DFT results

CaRu₂GeP in I4mm
functional: DFT-r2SCAN
volume: 16.9 Å³/atom

ZrPd₃Au₃ in P6₃/m
functional: DFT-r2SCAN
formation energy: -0.43 eV/atom